Calculated properties

RPBE//r2SCAN+rVV10 gives the etch step (*N)2(*NH)Si(NH2) + HF(g) + HF(g) → (*N)(*NH)SiF(NH2) + *NH + HF(g) (HF breaking the Si-N back bond (to *N), with a second HF as the proton's relay) on β-Si3N4(0001) with 6.0 NH2 and 6.0 NH per nm² (1.50 nm² cell) (remark: r2SCAN+rVV10 missed its lab check on barriers; a higher saddle may lie on the way; the saddle covers only a later part of the step) an E_a from the adsorbed state of 2.15 eV and a relative energy of the transition state, with the separated reactants as zero of 1.29 eV.
DD-PBE0 on HSE06 geometries gives a defect pair of chlorine substituting for oxygen and calcium substituting for aluminum in alpha-Al2O3 (charge +2, spin 1, about C1 symmetry, nucleus: Al with 6 O at 1.80 to 2.11 Å, 5.9 Å from the atom with the most spin) (remark: the sign means little, as η is near 1) an aluminum-27 nuclear quadrupole coupling eQV_zz/h of -6.12 MHz.